Calculated properties

[HSE06+D3(BJ)] Pt3SeS3Te2 in P3m1, P3m1 order with 67% unlike pairs (remark: doubtful: it includes the strain energy of another functional's geometry): energy relative to the P3m1 order with 33% unlike pairs = -13.43 meV/atom
[HSE] Bi1 Ge1 Li1 Se3 in Cm: energy relative to the P3m1 order with 33% unlike pairs = 8.171 meV/atom